Computed values

At the DFT-LDA level, the (110) surface of chalcopyrite AgGaS2 (I-42d) (8.2 Å film) shows an electron affinity of 4.7 eV. At the DFT (PBE) level, the (110) surface of zircon-type LuPO4 (I41/amd) (4.8 Å film) shows an electron affinity of 3.2 eV.